DFT results

Calculations on a neutral missing gallium atom (VGa) (site 2 of 2) in Sc3Ga2AlN6 (Cm) (simulation box of 36 atoms) with r2SCAN+rVV10 yield a maximum spin magnetic moment on a single atom of 0.608 μB. With PBE, we obtain for a neutral cobalt-on-ruthenium antisite defect (CoRu) in Ru2CoNiAl4 (R-3m) (simulation box of 32 atoms) an average outward breathing displacement of the defect's nearest neighbours of -0.029 Å and a maximum host-atom displacement of 0.036 Å. Calculations on the (010) surface of YNiC2 (Amm2) (4.5 Å film) with PBEsol yield an E_vac − E_F of 4.16 eV. With LDA, we obtain for Ga substituting for Mg in H4MgZnO4 (C2/m) (1 in 4) a computed widest DOS gap near the Fermi level E_F of 2.107 eV and a computed gap between the highest occupied and lowest unoccupied levels of 0.000 eV. With PBEsol, we obtain for NiAs-type PtBi (P6_3/mmc) a lattice parameter along the a axis of 4.366 Å, a unit-cell parameter c of 5.485 Å, a mass density of 14.82 g/cm3, an average distance from each atom to its closest neighbor of 2.806 Å and a minimum atomic pair distance r_min of 2.742 Å. When PtBi (P63/mmc) is measured, a = 4.315, c = 5.49 Å (NiAs type, powder, 298 K, X-ray diffraction). Calculations on the Al3P2As (010) surface (Imm2) (5.9 Å thick film) with HSE06@PBE yield a computed smallest valence-to-conduction band gap at the same k-point of 1.308 eV. With PBE, we obtain for the zeta-Nb4C3 (11-20) surface (4.7 Å thick film) a mean density of states in a window of roughly ±0.2 eV centred on E_F of 0.786 states/eV per atom. With PBE, we obtain for the (10-10) surface of CdAl (R-3m) (6.0 Å film) (remark: doubtful: it includes the strain energy of another functional's geometry) a surface energy of 0.51 J/m2.